Calculated properties

According to r²SCAN, Ba2PbOsO6 (P-1) has an electric field gradient (EFG) Vzz at osmium nuclei of -12.5 ×10²¹ V/m², a (Vxx − Vyy)/Vzz at the Os site of 0.43, a magnitude of the Os quadrupole coupling constant of 259 MHz and a position of the highest-frequency peak in the osmium NQR spectrum of 134 MHz.
At the r²SCAN+rVV10 level, BiMgAuTe3 (P21/m) shows a stiffness coefficient c66 of 33.9 GPa, a stiffness coefficient c25 of 4.2 GPa and a stiffness coefficient c35 of -4.0 GPa.
According to r²SCAN+rVV10 and r²SCAN, Pb2HgCrO6 (P-1) has a polaron mass for holes of 9.4 m_e.
According to r²SCAN+SOC, hole carriers in Mg2PtSi (P63/mmc) (remark: The undoped crystal's own electrons and holes change the coefficient by 10 μV/K or more up to 10²¹ per cm³ at 300 K, up to 10²¹ at 600 K and up to 10²¹ at 900 K, and the second set's often at heavier doping and lower temperature too. Those values hang on the overlap, and on giving electrons and holes the same relaxation time) has a maximum power factor per unit relaxation time (PF/τ) at 900 K of 0.50 ×10¹⁰ W/(m K² s).
At the r²SCAN level, Mg4RuPtSi2 (P-6m2) shows an electric field gradient (EFG) Vzz at platinum nuclei of 12.4 ×10²¹ V/m² and a (Vxx − Vyy)/Vzz at the Pt site of 0.00.
At the r²SCAN with HSE06 band edges level, Cr on Ti's site in Ba2Ti4O9F2 (C2/m) (site 4i at 0.17 0 0.23, in the growth that favours it most) (remark: further charges may be stable) shows a defect formation energy ΔHD,q (q = 0, EF = EV) of 0.78 eV.
At the r²SCAN with HSE06 band edges level, a Mg-on-Nb antisite defect (Mg(Nb)) in MgNb2O6 (Pbcn) (in the growth limit that most favours this defect) (remark: further charges may be stable) shows a ΔHf (EF = E_VBM + Eg/2) of 2.59 eV.
At the r²SCAN level, CoIr (R-3m) shows a magnitude of the Ir quadrupole coupling constant of 191 MHz and a position of the highest-frequency peak in the iridium NQR spectrum of 95.6 MHz.
At the r²SCAN+SOC level, electrons in TaPtTe5 (Cmcm) (remark: The undoped crystal's own electrons and holes change the coefficient by 10 μV/K or more up to 10²⁰ per cm³ at 300 K, up to 10²⁰ at 600 K and up to 10²¹ at 900 K, and the second set's often at heavier doping and lower temperature too. Those values, of which some even have their sign reversed, hang on the overlap, and on giving electrons and holes the same relaxation time. r2SCAN can close a real gap) shows a Seebeck coefficient at 900 K and a carrier concentration of 1e+18 cm⁻³ of 7 μV/K, a Seebeck coefficient at 900 K and a carrier concentration of 1e+19 cm⁻³ of 7 μV/K, a Seebeck coefficient at 900 K and a carrier concentration of 1e+20 cm⁻³ of 8 μV/K and a Seebeck coefficient at 900 K and a carrier concentration of 1e+21 cm⁻³ of 10 μV/K.
At the r²SCAN+rVV10 level, YInBr6 (C2) shows a one-dimensional r.m.s. amplitude of vibration of yttrium atoms at 298 K of 0.149 angstrom, a one-dimensional r.m.s. amplitude of vibration of indium atoms at 298 K of 0.142 angstrom and a one-dimensional r.m.s. amplitude of vibration of bromine atoms at 298 K of 0.162 angstrom.
At the r²SCAN+rVV10 level, the AlGaN2(010) [wurtzite (10-10)]/SiC(111)B (F-43m) interface shows an ideal work of separation of 2.85 J/m², a minimum interfacial distance of 1.68 angstrom and an interfacial dipole of 0.58 eV.
At the r²SCAN+U shifted to the HSE06 gap level, Sr3NiRhO6 (R-3c) shows a refractive index at a wavelength of 589 nm of 1.12.
According to r²SCAN with HSE06 band edges, interstitial Fe in B-Ta2O5 (C2/c) (in the growth that favours it most) (remark: further charges may be stable) has a ΔHf (EF = E_VBM + Eg/2) of -1.49 eV.
At the r²SCAN level, Ba6Os2ON6 (R-3) shows an electric field gradient (EFG) Vzz at osmium nuclei of 37.8 ×10²¹ V/m² and a (Vxx − Vyy)/Vzz at the Os site of 0.09.
At the r²SCAN with HSE06 band edges level, Sn on Bi's site in LuBi3O6 (R-3) (in the growth that favours it most) shows a defect formation energy ΔHD,q (q = +1, EF = EV) of -1.66 eV.
At the r²SCAN level, Pd2Au (C2/c) shows an elastic anisotropy (universal index) of 1.5.